Simulation summary

## Zr3Ti2Ge3 (P63/mcm)
r²SCAN+rVV10 results
ρ_calc: 6.78 g/cm³
ΔE vs. competing phases: -12 meV/atom
E_coh: 5.89 eV atom⁻¹
density of states at the Fermi level: 0.45 per eV per atom

## Zn3Sr2 (Cmcm)
DFT (r2SCAN) results
ρ_calc: 4.46 g/cm³
ΔE vs. competing phases: 0 meV/atom
E_coh: 1.82 eV atom⁻¹
density of states at the Fermi level: 0.81 per eV per atom